Simulation summary

[PBEsol] Ni₆FeCo₅ (space group Immm, orthorhombic): calculated density = 9.144 g/cm³, mean nearest-neighbour (NN) spacing = 2.408 angstrom, cell length a = 4.127 angstrom, cell parameter along the b axis = 4.993 angstrom, unit-cell edge length c = 12.38 angstrom, ⟨dNN⟩ (Ni site, 8-fold coordination) = 2.412 angstrom
[r2SCAN] Cs2OsCl2Br4 (space group I4/mmm): calculated density = 4.612 g/cm³, mean nearest-neighbour (NN) spacing = 2.729 angstrom, cell length a = 7.643 angstrom, unit-cell edge length c = 10.44 angstrom, ⟨dNN⟩ (Os site, 6-fold coordination) = 2.454 angstrom
[HSE06] Fr₂TeCl₆ (space group Fm-3m, cubic), +0.8% (110) biaxial strain: calculated density = 4.022 g/cm³, mean nearest-neighbour (NN) spacing = 2.827 angstrom, shortest bond length from Te to its first coordination sphere = 2.540 angstrom, first-shell Te bond distance (max.) = 2.542 angstrom
[r2SCAN] BaNi₂Si (space group R3m, rhombohedral): calculated density = 5.815 g/cm³, mean nearest-neighbour (NN) spacing = 2.550 angstrom, cell length a = 4.018 angstrom, unit-cell edge length c = 17.33 angstrom, ⟨dNN⟩ (Ni site, 6-fold coordination) = 2.378 angstrom
[r2SCAN] CaPdSn₂ (space group Pnma, orthorhombic): calculated density = 6.797 g/cm³, mean nearest-neighbour (NN) spacing = 2.810 angstrom, cell length a = 8.539 angstrom, cell parameter along the b axis = 7.332 angstrom, unit-cell edge length c = 5.993 angstrom, ⟨dNN⟩ (Ca site, 17-fold coordination) = 3.554 angstrom
[r2SCAN] ordered Sr₀.₇₅Ca₀.₂₅MgO₂ (space group Pm, monoclinic): calculated density = 4.252 g/cm³, mean nearest-neighbour (NN) spacing = 2.145 angstrom, cell length a = 5.662 angstrom, cell parameter along the b axis = 3.375 angstrom, unit-cell edge length c = 10.79 angstrom, β angle of the conventional unit cell = 90.06 deg
[r2SCAN] Au₂In₂Sn (space group P-3m1, trigonal): calculated density = 10.32 g/cm³, mean nearest-neighbour (NN) spacing = 2.823 angstrom, cell length a = 4.551 angstrom, unit-cell edge length c = 6.659 angstrom, ⟨dNN⟩ (Sn site, 6-fold coordination) = 2.982 angstrom
[r2SCAN] Sc₂Ag₂Cu₂CdIn (space group P-4m2, tetragonal): calculated density = 7.784 g/cm³, mean nearest-neighbour (NN) spacing = 2.833 angstrom, ⟨dNN⟩ (Cd site, 8-fold coordination) = 2.831 angstrom